Simulation summary

compound & space group & system & method & remark & result & experimental value \\
\hline
10H-ZnS & P6₃mc & -1.5% biaxial strain in the (10-10) plane & GGA-PBE & - & cell length c 30.98 Å; crystallographic density Dx 4.081 g/cm3; nearest-neighbor distance averaged over all atoms 2.338 Å; shortest Zn nearest-neighbour distance 2.337 Å; longest Zn–X distance (X = first-shell neighbor) 2.354 Å; (101̄0) out-of-plane strain 1.190 % & unstrained ZnS (wurtzite 10H, P63mc): a = 3.824, c = 31.2 Å; unstrained ZnS (wurtzite, P63mc): density = 4.088 g/cm³ \\
Mo₂PTe₂ & R3̄m & - & vdW-DF-cx & doubtful: it includes the strain energy of another functional's geometry & E_f -0.16 eV/atom & - \\
SnPtS₄ & P3m1 & +0.8% biaxial strain in the (0001) plane & PBE+D3(BJ) & without LO-TO splitting & highest optical phonon frequency at Γ 346 1/cm & - \\
NaLiV₂O₄ & P3̄m1 & - & PET-MAD-S 1.6 (machine-learned potential) & without LO-TO splitting & highest optical phonon frequency at Γ 747 1/cm & - \\
CdGeAs₂ & Amm2 & +1% biaxial strain in the (001) plane & GGA-PBE & - & DOS within ~0.4 eV of EF 0.297 states/eV per atom; E(ε) − E(0) 0.885 meV per atom; average in-plane stress (tensile positive) 0.547 GPa & - \\
Si4CSn3 & Pm & +1% uniaxial strain along [010] & PET-MAD-S 1.6 (machine-learned potential) & - & E(ε) − E(0) 0.583 meV per atom; σ_uniaxial (tensile > 0) 0.847 GPa & - \\
HfZrO₄ & I4₁/a & - & PW91 & - & average volume per atom 11.4 Å³/atom & - \\
h-BN & P63/mmc & -1.5% uniaxial strain along [1-100] & PBE0@PBE & - & theoretical band gap 5.60 eV & unstrained BN (hexagonal, P63/mmc): band gap = 5.95 eV (single crystal, direct, estimated from experiment) \\